[HSE06] HfZrSe4, sheet, +3% uniaxial strain along a shortest lattice vector, other dimensions held: conduction band minimum below the vacuum level = 4.86 eV
[LDA] Bi₆SSe₄Te₄, isolated sheet (remark: doubtful): conduction band minimum below the vacuum level = 5.22 eV
[WC] GeBi₂Te₄, isolated sheet, -1% uniaxial strain along a shortest lattice vector (remark: doubtful): conduction band minimum below the vacuum level = 4.33 eV
[PBE] MoSe2, sheet, +1% uniaxial strain along a shortest lattice vector: conduction band minimum below the vacuum level = 3.95 eV
[r2SCAN] InTe, isolated sheet, on the lattice of InSe: conduction band minimum below the vacuum level = 3.69 eV
[HSE06@PBE] ZrSSe, sheet (remark: doubtful): conduction band minimum below the vacuum level = 4.71 eV
[PBE] BiSb₃Te₆, isolated sheet: conduction band minimum below the vacuum level = 3.93 eV
[LAK] In₆TeS₂Se₃, isolated sheet (remark: doubtful): conduction band minimum below the vacuum level = 4.01 eV
[r2SCAN] MoW₂S₄Se₂, isolated sheet (remark: doubtful): conduction band minimum below the vacuum level = 4.10 eV
[LDA] BiTeI, isolated sheet (remark: doubtful): conduction band minimum below the vacuum level = 4.08 eV
[r²SCAN+rVV10] V₂S₃Se, isolated sheet, +1% biaxial strain in its plane (remark: doubtful): conduction band minimum below the vacuum level = 5.51 eV
[HSE06@PBE] Sn₅S₉Se, isolated sheet, +1% biaxial strain in its plane (remark: doubtful): conduction band minimum below the vacuum level = 5.01 eV
[PW91] Mg₂SiSe₆S, isolated sheet, -1.5% biaxial strain in its plane (remark: doubtful: the cells may differ in a second way, such as a distortion that only some of them made, so their differences needn't come from the stated change): conduction band minimum below the vacuum level = 5.11 eV
[HSE06@PBE] Bi3SbTe6, sheet, +3.2% biaxial strain in its plane: conduction band minimum below the vacuum level = 4.70 eV
[r2SCAN] GeSiO₃, isolated sheet: conduction band minimum below the vacuum level = 1.42 eV
[revTPSS] GaInTe₂, isolated sheet (remark: doubtful): conduction band minimum below the vacuum level = 3.88 eV
[LAK] BiPTa2O4S4, sheet (remark: doubtful): conduction band minimum below the vacuum level = 3.73 eV
[HSE06@PBE] Tl₂S, isolated sheet: conduction band minimum below the vacuum level = 3.11 eV
[PBE] BiSb₃Se₂Te₄, isolated sheet: conduction band minimum below the vacuum level = 4.44 eV
[RPBE] Bi₂Sb₂SeTe₅, isolated sheet, +0.75% uniaxial strain along a shortest lattice vector: conduction band minimum below the vacuum level = 4.35 eV
[rVV10] W₂Te₃S, isolated sheet, -1.5% biaxial strain in its plane (remark: doubtful): conduction band minimum below the vacuum level = 3.86 eV
[r2SCAN] HfSTe, isolated sheet, -1.2% biaxial strain in its plane: conduction band minimum below the vacuum level = 4.62 eV
[LDA] MoSTe, isolated sheet (remark: doubtful): conduction band minimum below the vacuum level = 3.52 eV
[r2SCAN] GeSb₂Se₂Te₂, isolated sheet (remark: doubtful): conduction band minimum below the vacuum level = 3.95 eV
[HSE06] HfSnS2Se2, sheet, +3% uniaxial strain in its plane, at right angles to a shortest lattice vector (remark: doubtful): conduction band minimum below the vacuum level = 6.01 eV
[r²SCAN+rVV10] WSeS, isolated sheet (remark: doubtful): conduction band minimum below the vacuum level = 3.46 eV
[PBE] Sn2SSe, sheet, +0.8% uniaxial strain in its plane, at right angles to a shortest lattice vector: conduction band minimum below the vacuum level = 3.42 eV
[PBE] MgCdCl₄, isolated sheet, +1.6% biaxial strain in its plane: conduction band minimum below the vacuum level = 3.89 eV
[LDA] Bi2Se3, sheet: conduction band minimum below the vacuum level = 5.29 eV
[PBE] YLuCl6, sheet, +3% biaxial strain in its plane: conduction band minimum below the vacuum level = 3.12 eV
[r2SCAN] Ti₂Hf₂S₄TeSe₃, isolated sheet, -0.75% uniaxial strain along a shortest lattice vector (remark: doubtful): conduction band minimum below the vacuum level = 5.41 eV
[PBE0@PBE] AuBr, isolated sheet, -1% biaxial strain in its plane: conduction band minimum below the vacuum level = 2.62 eV